Compound & Symmetry & Case & Method & Directional harmonic mean hole mass ⟨1/m$_h$*⟩⁻¹ [m0] \\
\hline
KInBr3 & R3 & on the lattice of KInCl3 & DFT-LDA & 0.793 \\